Calculated properties

* amorphous InGaZnO$_{4}$ with a surface OH density of 6.9 nm⁻², band of the antisymmetric deformation of SiH3 bonded to O (the lower in wavenumber of 2 such; one mode per cell) at the reacting site after the step O-H* + SiH3(NiPr2) → O-SiH3* + HNiPr2, A$_{cell}$ = 1.2 nm²: rev-vdW-DF2 (remark: such values missed their lab check in r2SCAN+rVV10; one small patch, and a learned potential made the glass; the product may have lower forms) harmonic wavenumber 908 cm-1
* amorphous SiO$_{2}$ with a surface OH density of 4.1 nm⁻², band of the antisymmetric Si-C stretch of CH3 bonded to Si (mixed with the skeletal bend at Si bonded to two C and two O; rock of CH3 bonded to Si; one mode per cell) at the reacting site after the step O-H* + SiMe3(OMe) → O-SiMe2(OMe)* + CH4, A$_{cell}$ = 1.5 nm²: rev-vdW-DF2 (remark: such values missed their lab check in r2SCAN+rVV10; one small patch, and a learned potential made the glass; the product may have lower forms) harmonic wavenumber 803 cm-1
* hexagonal La$_{2}$O$_{3}$ (space group P$\bar{3}$m1, trigonal), Al-Hf pair ($\mathrm{Al_{La}}$–$\mathrm{Hf_{La}}$), charge -1, C1 symmetry, local vibrational mode: the highest of 4 found about its light atoms, mainly a stretch of O-Al: RPBE at r²SCAN's lattice (remark: its lab check passed, but had no case like this) harmonic wavenumber 707 cm-1
* wurtzite GaN (space group P63mc), Al on Ga's site next to Si on Ga's site, charge +1, Cs symmetry, local vibrational mode: the 2nd highest of 9 found about its light atoms, mainly a stretch of N-Si: RPBE at r²SCAN's lattice (remark: further local modes may be missing; may lie within the host's longitudinal optical band) harmonic wavenumber 773 cm-1
* hydroxylated m-HfO$_{2}$($\bar{1}$11) surface (OH coverage: 2.3 nm⁻² terminal, 2.3 nm⁻² bridging), band of the O-H stretch of OH bonded to Hf (one mode per cell) at the reacting site before the step OH* + MeSO3H → O3SMe* + H2O, A$_{cell}$ = 1.3 nm²: r²SCAN+rVV10 (remark: such values missed their lab check in r2SCAN+rVV10) harmonic wavenumber 3809 cm-1, anharmonic wavenumber (Morse estimate) 3623 cm-1, harmonic wavenumber with D in place of H 2772 cm-1
* Al1 N1, C-H pair ($\mathrm{C_{N}}$–$\mathrm{H_{i}}$), charge +4, C1 symmetry, local vibrational mode: the 2nd highest of 4, a bend or wag of H across its bond to C: HSE06 at r²SCAN's lattice (remark: the structure may be metastable in r2SCAN) harmonic wavenumber 1354 cm-1
* 4H-SiC, P-Si pair ($\mathrm{P_{C}}$–$\mathrm{Si_{C}}$), 4H polytype, charge +1, Cs symmetry, local vibrational mode: the highest of 3, in a phonon gap: PBEsol at r²SCAN's lattice (remark: its lab check passed, but had no case like this) harmonic wavenumber 668 cm-1
* Si(100)-(2×1), with one H on each dimer atom, band of the rock of CH3 bonded to O (mixed with the O-C stretch of CH3 bonded to O; 2 modes per cell) at the reacting site after the step Si-H* + Hf(MeCp)2Me(OMe) → Si-Hf(MeCp)2(OMe)* + CH4, 1.2 nm² cell: r²SCAN+rVV10 (remark: the product may have lower forms) harmonic wavenumber (intensity-weighted mean) 1180 cm-1, harmonic wavenumber with D in place of H 912 cm-1
* cubic BAs (space group F$\bar{4}$3m, cubic), Si-H pair ($\mathrm{Si_{B}}$–$\mathrm{H_{i}}$), charge 0, C3v symmetry, local vibrational mode: the 4th highest of 4, mostly of atoms other than the defect's H, in a phonon gap: r²SCAN (remark: its lab check passed, but had no case like this) harmonic wavenumber 378 cm-1, harmonic wavenumber (³⁰Si in place of ²⁸Si at a Si 1.53 Å from the defect's H) 368 cm-1
* β-Si3N4(0001) with 6.0 NH2 and 6.0 NH per nm², band of the N-H stretch of weakly hydrogen-bonded NH bonded to two Si (2 modes per cell) at the reacting site before the step N-H* + SiCl4 → N-SiCl3* + HCl, 1.5 nm² cell: GGA-PBEsol (remark: such values missed their lab check in r2SCAN+rVV10) harmonic wavenumber (intensity-weighted mean) 3162 cm-1
* Ge(100)-p(2×2) (clean, buckled dimers), band of the skeletal bend at N bonded to two C and Ge (mixed with the Ge-N stretch of N bonded to two C and Ge; skeletal bend at Ge bonded to three Ge and N; one mode per cell) at the reacting site after the step Hf(NMe2)4 → Hf(NMe2)3* + NMe2*, A$_{cell}$ = 1.3 nm²: GGA-PBEsol (remark: another conformer than in r2SCAN+rVV10; the product may have lower forms) harmonic wavenumber 327 cm-1
* In1 P1, O-Sn pair ($\mathrm{O_{P}}$–$\mathrm{Sn_{In}}$), charge 0, C3v symmetry, local vibrational mode: the highest of 2, 2-fold degenerate: RPBE at r²SCAN's lattice harmonic wavenumber (64-site cell, one k-point) 401 cm-1